Simulation summary

crystal & symmetry & system & theory & remark & electron affinity [eV] \\
\hline
GaAl3BAs5 & R3m & (11-20) surface, 7.8 Å film & HSEsol & - & 4.12 \\
CuMnBiSe3 & P21/m & (100) surface, 15.1 Å film & HISS & not the ground state & 4.16 \\
monoclinic Hf$_4$ZrS$_4$Se$_6$ & Cm & sheet, 1 layer & HISS & - & 4.93 \\
InAl3Sb4 & R3m & (11-20) surface, 4.4 Å film & LDA & - & 3.69 \\
trigonal Lu$_2$O$_2$Se (lutetium oxyselenide) & P$\bar{3}$m1 & (11$\bar{2}$0) surface, 3.7 Å film & HSE12 & - & 2.32 \\
Mg2ZnS2Se & Cmc21 & (110) surface, 18.0 Å film & HISS & - & 3.02 \\
Ca4PBr5 & C2/m & (010) surface, 6.2 Å film & r2SCAN+SOC & - & 2.64 \\
CsRbTlSb & Imm2 & (010) surface, 12.4 Å film & optB88-vdW & - & 1.98 \\
monoclinic At$_2$Br & C2 & sheet, 2 layers & HSE06+D3(BJ) & - & 4.87 \\
orthorhombic CsYbI$_3$(001) slab & Pnma & 16.6 Å film & PBEsol & - & 2.68 \\
tetragonal NiAlNO(100) slab & P4/nmm & 3.5 Å film & PBEsol & - & 4.42 \\
tetragonal K$_2$NaNbO$_4$(100) slab & I$\bar{4}$ & 5.7 Å film & HSE12s & - & 0.72 \\
CsHS2O7 & P-1 & (010) surface, 7.6 Å film & LDA & - & 2.58 \\
monoclinic Pb$_3$SSe$_2$(010) slab & P2$_1$/m & 6.4 Å film & TPSS & - & 3.74 \\
trigonal BeCdZnTe$_3$(11$\bar{2}$0) slab & P3m1 & 4.3 Å film & HSE12 & - & 2.70 \\
orthorhombic AgSbSe(010) slab & Pnma & 4.3 Å film & MS-B86bl & - & 4.44 \\